Crystal & Space group & Theory & Remark & Formation enthalpy [eV/atom] \\
\hline
HfZr2VN4 & P-6m2 & PET-MAD-S 1.6 (machine-learned potential) & - & -1.7 \\
orthorhombic Ta$_{5}$NbN$_{6}$ & Imm2, orthorhombic & LAK & - & -1.3 \\
orthorhombic Ba$_{2}$Al$_{6}$BiSb & Amm2, orthorhombic & BLYP & doubtful: it includes the strain energy of another functional's geometry & -0.3 \\
cubic Ti$_{2}$TaGe & Fm$\bar{3}$m, cubic & r2SCAN meta-GGA & - & -0.3 \\
NbZr5C6 & P-3m1 & r2SCAN+SOC & - & -1.0 \\
rhombohedral Ti$_{2}$CAs & R$\bar{3}$m, rhombohedral & RPA@r2SCAN & - & -0.9 \\
tetragonal HfTaAu & P4/nmm, tetragonal & MACE-MPA-0 (machine-learned potential) & - & -0.3 \\
MoRu3Al2 & Cmmm & r2SCAN meta-GGA & - & -0.5 \\
SrS2O6 & R3 & rVV10 & - & -1.8 \\
Sr4GeTeI2 & P2/m & optB88-vdW & - & -1.5 \\
rhombohedral Pb$_{2}$MgSnTe$_{4}$ & R3m, rhombohedral & r2SCAN meta-GGA & - & -0.5 \\
monoclinic Y$_{2}$Zn$_{3}$Al & Cm, monoclinic & PET-OMAD-S (machine-learned potential) & - & -0.5 \\
monoclinic Y$_{10}$PN & P2/m, monoclinic & vdW-DF3-opt1 & doubtful: it includes the strain energy of another functional's geometry & -0.5 \\
triclinic KHgBiBr$_{3}$Cl$_{3}$ & P1, triclinic & r2SCAN+D4 & doubtful: it includes the strain energy of another functional's geometry & -1.2 \\
cubic TaAg$_{2}$In & F$\bar{4}$3m, cubic & PET-OMAD-S (machine-learned potential) & - & 0.4 \\
orthorhombic W$_{2}$PtRu & Amm2, orthorhombic & r2SCAN+SOC & - & 0.0 \\
orthorhombic MoNiGa & Imma, orthorhombic & SOGGA & - & -0.3 \\
trigonal YZrAu$_{2}$Ge$_{2}$ & P3m1, trigonal & DFT (PBEsol) & - & -0.7 \\
orthorhombic TaWNb$_{2}$C$_{4}$ & Pmm2, orthorhombic & r2SCAN-L & - & -0.2 \\
tetragonal Y$_{2}$VBiO$_{8}$ & I$\bar{4}$m2, tetragonal & r2SCAN+D3(BJ)-ATM & doubtful: it includes the strain energy of another functional's geometry & -2.7 \\
ordered Cd0.5Zn0.5S0.25Te0.25Se0.5 & #38 & HSE06 hybrid DFT & - & -0.7 \\
trigonal InSnGaF$_{6}$ & P3, trigonal & rVV10 & - & -2.4 \\
cubic V$_{3}$Ag & Pm$\bar{3}$n, cubic & HSE06 hybrid DFT & doubtful & 0.3 \\
orthorhombic V$_{5}$FeRu$_{2}$ & Cmmm, orthorhombic & AM05 & doubtful: it includes the strain energy of another functional's geometry & -0.2 \\